Calculated properties

r²SCAN gives V_GaH_2 near the interface of amorphous Al2O3 on amorphous InGa3Zn2O8 (2.2 Å deep in a-InGa3Zn2O8, measured from interface 1) (remark: one site in one model; one charge is only metastable; the glass itself may hold the carrier; the same calculation in HSE06 missed its lab check) a (0/-1) charge transition level above the VBM of amorphous InGa3Zn2O8 of -0.71 eV.

TASK predicts that oxygen vacancy with incorporated nitrogen near the interface between amorphous HfO2 and the amorphous InGa3Zn2O8 beneath it (2.0 Å deep in a-HfO2, measured from interface 1) (remark: one site in one model; a metastable level in HSE06; the same calculation in HSE06 missed its lab check) has a (0/-1) charge transition level above the VBM of amorphous InGa3Zn2O8 of 1.33 eV.